dangling bond on an As atom back-bonded to one As, one Ga and one In, near the interface between Al2O3 and In0.5Ga0.5As(001) terminated by As, 1.4 Å into the In0.5Ga0.5As from interface 2, the lower As-terminated (001) face of In0.5Ga0.5As against Al2O3, total charge 0, reaction: among the atoms of As-H + HCl, a step that breaks As-H, As-H and Ga-As and forms As-As and H-H by RPBE (remark: one path at one site in one model; not checked against measurements) → energy of the initial state relative to the neutral passivated site alone and HCl in the gas 0.20 eV, energy of the final state relative to the neutral passivated site alone and HCl in the gas 0.92 eV